DFT results

* Mg2Sc2S2Se3 in P-3m1: rVV10 average electron effective mass 4.27 m0
* Li1 Na1 Se3 Zr1 in C2/m: HLE16 average electron effective mass 0.99 m0
* Lu3 Ni4 Sb4 Y1 in P-43m: r2SCAN+rVV10 average electron effective mass 0.70 m0
* In1 K1 O8 W2 in P-3m1: r2SCAN (remark: doubtful) average electron effective mass 2.64 m0
* O9 Sn1 Sr3 Ti2 in P-3m1: r2SCAN average electron effective mass 1.30 m0
* Ba1 Br1 Ca1 P1 in R3m: WC+SOC average electron effective mass 0.49 m0
* Ir1 O4 P1 in I4_1md: r2SCAN average electron effective mass 0.55 m0
* As1 Ba4 I1 Te2 in I4/mmm: r2SCAN average electron effective mass 0.37 m0
* Hf1 Na2 O6 S1 in R-3: PBEsol average electron effective mass 0.54 m0
* Al1 K2 Te4 Tl1 in I-42m: LDA average electron effective mass 0.25 m0
* Pb1 S4 Zn3 in P-43m: r2SCAN average electron effective mass 0.34 m0
* Na1 Nb1 O2 in R3m: PBEsol average electron effective mass 0.97 m0
* Na1 O2 Ta1 in P6_3/mmc: mTASK average electron effective mass 1.45 m0
* Ge1 S1 Se1 in I2_12_12_1: PBEsol+D3 average electron effective mass 0.69 m0
* LiTeO3F in C2/m: r2SCAN average electron effective mass 0.67 m0
* Bi2 Ga1 In1 Mg4 N8 in Pm: optB88-vdW average electron effective mass 0.09 m0
* B2 Cd1 O6 Sr2 in C2/m: SCAN average electron effective mass 0.46 m0
* Al1 C1 Li1 in F-43m: PBEsol average electron effective mass 0.26 m0
* Ag2 Mg2 P4 Sr3 in P-3m1: PBEsol (remark: doubtful: the gap is so narrow that the bands may be inverted) average electron effective mass 0.43 m0
* As1 Na2 P1 S4 in P1: TASK (remark: doubtful) average electron effective mass 0.81 m0
* I6 K2 Rb1 Y1 in R-3: PBEsol (remark: doubtful) average electron effective mass 2.60 m0
* CaBi2O6 in P-31m: r2SCAN average electron effective mass 0.37 m0
* NaInSnF6 in P312: PBEsol average electron effective mass 0.66 m0
* GaBP2 in P-4m2: PBEsol+D3 average electron effective mass 0.25 m0
* Hg2 Pb2 S5 Zn1 in I-4m2: PBEsol average electron effective mass 1.38 m0
* Cd6 S3 Se2 Te1 in P-4m2: r2SCAN average electron effective mass 0.11 m0
* Bi1 Ca2 O6 Sb1 in R-3: SCAN+rVV10 average electron effective mass 0.60 m0
* Cd3 Mg2 S2 Se3 in R3m: rVV10 average electron effective mass 0.12 m0
* Mg5 S1 Se4 in Immm: PBEsol (remark: doubtful) average electron effective mass 0.29 m0
* Al4 As1 Sb3 in P3m1: r2SCAN+D3(BJ) average electron effective mass 0.15 m0
* Li2BeSnTe4 in I-4: r2SCAN average electron effective mass 0.49 m0
* F6 In1 Na2 Tl1 in R3: r2SCAN+D4 average electron effective mass 0.80 m0